Simulation summary

At the WC level, W2MoSi6 (space group C2/m) shows a N(E) within ~0.2 eV of E_F of 0.084 states/eV per atom.

According to rSCAN, Pb2NbZrO6 (space group P4/mmm) has a N(E) within ~0.2 eV of E_F of 0.365 states/eV per atom.

According to PBE, ZrTiSe4 (space group P-4m2) (4.5 GPa) (remark: doubtful) has a N(E) within ~0.2 eV of E_F of 0.121 states/eV per atom.

At the PBE level, an atomically thin sheet of Nb5S8 (biaxially strained in plane by +3.2%) shows a N(E) within ~0.2 eV of E_F of 0.463 states/eV per atom, a strain energy of 24.19 meV/atom and an average in-plane stress (tensile positive) of 7.987 N/m.

At the PBE level, HfZrNiP (space group P21/m) shows a N(E) within ~0.2 eV of E_F of 0.732 states/eV per atom.

According to PBE, TaNbAsP (space group Imm2) has a N(E) within ~0.2 eV of E_F of 0.171 states/eV per atom and an avg. Fermi velocity v_F of 3.217 10⁵ m/s.

At the PBE level, RuPtPdNi (space group Pmmm) (+3% shear strain between [001] and [010]) shows a N(E) within ~0.2 eV of E_F of 1.503 states/eV per atom.

At the PBE level, an atomically thin sheet of Nb3S4Se2 shows a N(E) within ~0.2 eV of E_F of 0.915 states/eV per atom.

According to PBEsol, W2Ta3 (space group Fmmm) (-1% axial strain in the [100] direction) has a N(E) within ~0.2 eV of E_F of 0.822 states/eV per atom, a strain energy of 1.481 meV/atom and a uniaxial stress σ (positive in tension) of -2.594 GPa.

According to rSCAN, YZn5 (space group P6/mmm) has a N(E) within ~0.2 eV of E_F of 0.283 states/eV per atom.

At the PBE level, TaNbC2 (space group P4/mmm) (+0.75% isotropic strain within the (110) plane) shows a N(E) within ~0.2 eV of E_F of 0.332 states/eV per atom and an avg. Fermi velocity v_F of 8.678 10⁵ m/s.

At the PBEsol level, TiTaCo6 (space group P4/mmm) (+3% axial strain in the [100] direction) shows a N(E) within ~0.2 eV of E_F of 1.149 states/eV per atom, a strain energy of 7.217 meV/atom and a uniaxial stress σ (positive in tension) of 7.103 GPa.

According to WC, AuPb4 (space group Ccce) has a N(E) within ~0.2 eV of E_F of 0.516 states/eV per atom.

At the PBE level, Pt2NiCuAl5 (space group P3m1) shows a N(E) within ~0.2 eV of E_F of 0.503 states/eV per atom.

According to PBE, Li3Ag (space group Fm-3m) has a N(E) within ~0.2 eV of E_F of 0.376 states/eV per atom and an avg. Fermi velocity v_F of 7.585 10⁵ m/s.

According to PBEsol, IrAgCuIn (space group Pmmm) (-0.75% isotropic strain within the (001) plane) has a N(E) within ~0.2 eV of E_F of 0.259 states/eV per atom, an avg. Fermi velocity v_F of 6.981 10⁵ m/s and a strain energy of 1.692 meV/atom.

According to LDA, SnWS2Se2 (space group P3m1) has a N(E) within ~0.2 eV of E_F of 0.275 states/eV per atom.

At the PBE level, HfMoN2 (space group P-3m1) (remark: doubtful) shows a N(E) within ~0.2 eV of E_F of 0.427 states/eV per atom.

At the PBE level, Ti2CuAl (space group Pmmm) (on the lattice of Mn2CuAl) shows a N(E) within ~0.2 eV of E_F of 0.960 states/eV per atom and an avg. Fermi velocity v_F of 2.902 10⁵ m/s.

According to WC, AlCu (space group P4/mmm) has a N(E) within ~0.2 eV of E_F of 0.330 states/eV per atom.

According to PBEsol, HfTiNi2Si4 (space group Pm) (+2% uniaxial deformation along [100], cell otherwise fixed) has a N(E) within ~0.2 eV of E_F of 0.570 states/eV per atom.

According to PBE, SbAlPAs (space group R3m) has a N(E) within ~0.2 eV of E_F of 0.078 states/eV per atom.

At the PBEsol level, L12 FePd3 (space group Pm-3m) shows a N(E) within ~0.2 eV of E_F of 0.869 states/eV per atom, an avg. Fermi velocity v_F of 2.797 10⁵ m/s, a spin polarization around the Fermi energy of -48.54 % and a maximum local spin moment of 3.206 μ_B. Experiment gives FePd3 (Pm-3m) an ordered moment of 2.73 μB (Cu3Au type, for Fe, 300 K, neutron diffraction and magnetization).

At the r2SCAN+D3(BJ) level, HfZrSe3Te (space group P3m1) (+1% biaxial strain in the (0001) plane, other dimensions held) shows a N(E) within ~0.2 eV of E_F of 0.110 states/eV per atom, a strain energy of 2.017 meV/atom and a mean in-plane stress σ_∥ (positive = tensile) of 1.231 GPa.

According to PBEsol, HfNb4N5 (space group Immm) (5 GPa) has a N(E) within ~0.2 eV of E_F of 0.341 states/eV per atom.

According to optB88-vdW, ScHf2Nb (space group Pmm2) (-1.5% isotropic strain within the (001) plane) has a N(E) within ~0.2 eV of E_F of 0.984 states/eV per atom and an avg. Fermi velocity v_F of 2.835 10⁵ m/s.

At the PBE level, an atomically thin sheet of nickel oxide (biaxially strained in plane by -0.75%) shows a N(E) within ~0.2 eV of E_F of 0.685 states/eV per atom, a spin polarization around the Fermi energy of -36.38 % and a maximum local spin moment of 0.841 μ_B.

At the SCAN level, B2 titanium aluminide (space group Pm-3m) shows a N(E) within ~0.2 eV of E_F of 0.966 states/eV per atom, an avg. Fermi velocity v_F of 3.114 10⁵ m/s and an E − E(CuPt-type) of -89.58 meV/atom.

According to PBE, GaAl2 (space group C2/c) (4 GPa) has a N(E) within ~0.2 eV of E_F of 0.368 states/eV per atom.

According to LDA, MoTiSSe3 (space group P3m1) (3 GPa) has a N(E) within ~0.2 eV of E_F of 0.369 states/eV per atom.

According to PBEsol, Pt3PdSi4 (space group Pm) (+2% isotropic strain within the (010) plane) has a N(E) within ~0.2 eV of E_F of 0.254 states/eV per atom, a strain energy of 8.319 meV/atom and a mean in-plane stress σ_∥ (positive = tensile) of 4.530 GPa.

According to LDA, VMoN2 (space group R-3m) (with the lattice vectors of TiMoN2) has a N(E) within ~0.2 eV of E_F of 0.835 states/eV per atom and an avg. Fermi velocity v_F of 4.021 10⁵ m/s.